We ran DFT-LDA on the Te_Sb defect in AlSb (space group P3m1, trigonal) (under +2.25% of biaxial strain in the (0001) plane, 1 in 18) and found that its length of lattice vector a is 4.418 Å, its lattice parameter c is 6.983 Å, its ⟨d⟩ from the doped site to its 4 NNs is 2.762 Å and its change in average atomic volume is -0.787 %. When SnGe (space group P63mc) is calculated with DFT (PBEsol), the length of lattice vector a is 4.306 Å and the lattice parameter c is 7.084 Å.